First-principles data

Within RPBE on r2SCAN geometries, a Sc<sub>Hf</sub> center in HfC (hafnium carbide) (space group Fm-3m, cubic) (remark: not checked against measurements) is found to have a solution energy (against bulk Sc and bulk Hf) of 1.03 eV.
Within DD-PBE0 on HSE06 geometries, the Ga<sub>As</sub>-O<sub>As</sub> complex in zincblende gallium arsenide (space group F-43m, cubic) (charge 0, spin 1/2, about C1 symmetry, nucleus: As with 4 Ga at 2.44 to 2.60 Å, 3.8 Å from the atom with the most spin) (remark: the isotropic part lacks core polarization) is found to have an isotropic ⁷⁵As hyperfine coupling a of 39.5 MHz and an axial ⁷⁵As hyperfine coupling b (A∥ = a + 2b) of 8.57 MHz.
BH2 adsorbed on Rh(111) precovered with 1.3 hfac per nm² (1.57 nm² cell, hfac: hexafluoroacetylacetonate) was studied in optB88-vdW//rev-vdW-DF2 (remark: the same calculation in rev-vdW-DF2 missed its lab check on clean surfaces; the clean surface's cell may differ in width), where its change in adsorption energy from the clean surface (positive if weaker) equals 0.00 eV.
A Na<sub>Al</sub> center in ScAl (space group Pm-3m, cubic) (rich limits from the elemental reference phases or the onset of spontaneous vacancy formation, neglecting secondary compound phases) was studied in r²SCAN (remark: not checked against measurements), where its solution energy (Sc-rich, Na from bulk Na) equals 0.84 eV and its solution energy (Al-rich, Na from bulk Na) equals 1.82 eV.
Within LDA on r2SCAN+rVV10 geometries, a shorted capacitor of polar (Pca21) Hf0.5Zr0.5O2 (111) between Ir(111) electrodes (6 cation planes thick, ordered alloy, fcc Ir strained to fit the film, abrupt single-domain model, polarization counted from cubic fluorite, with 1/2 N added for each outermost cation at its top interface, polarized toward the top interface) (remark: the same calculation in HSE06 missed its lab check) is found to have an electron barrier (interface that the polarization points away from) of 1.79 eV, an electron barrier (interface that the polarization points toward) of 1.94 eV, a hole barrier (interface that the polarization points away from) of 2.18 eV and a hole barrier (interface that the polarization points toward) of 2.03 eV.
antiparallel (AP) GaSe-type AlTe bilayer, stacked AbbA BaaB from bottom to top (site order: bottom to top, uppercase = anion) was studied in rev-vdW-DF2 with spin-orbit coupling (remark: not checked against measurements), where its valence band maximum relative to the vacuum above (at 0.08 of the way from Γ to K) equals -5.153 eV, its share of the valence band maximum on layer 1 from the bottom equals 50 %, its share of the valence band maximum on layer 2 from the bottom equals 50 %, its conduction band minimum relative to the vacuum above (at K) equals -3.838 eV, its share of the conduction band minimum on layer 1 from the bottom equals 50 % and its share of the conduction band minimum on layer 2 from the bottom equals 50 %.
Within HSE06 ΔSCF on r2SCAN+rVV10 geometries, an O atom (in C5H12CuNO; bonded to C and Cu; accepting an H bond from O) of the adsorbed product of the step O-H* + Cu(dmap)2 → O-Cu(dmap)* + Hdmap (dmap = 1-dimethylamino-2-propoxo) on α-cristobalite SiO<sub>2</sub>(101) with 4.9 Q³ silanols/nm² (surface coverage 0.61 nm⁻²) (remark: its lab check passed, but had no case like this; the product may have lower forms) is found to have a core-level O 1s binding energy (from the vacuum level of the adsorbate-free surface, calibrated to one measured line) of 537.02 eV and a core-level O 1s binding-energy shift (relative to the substrate's own line) of -0.94 eV.
W at the coincidence interface of Cu(111) with cubic (3C) SiC(111) terminated by Si (solute on an Cu site 1.0 Å from the interface, one per 0.72 nm², 13:9 cell match, 13.9° rotation, SiC strain -1.4% and -1.4%) was studied in r²SCAN (remark: not checked against measurements; an idealized interface, with no sites tried inside the SiC), where its segregation energy from a substitutional site in bulk Cu (negative if bound) equals -1.16 eV.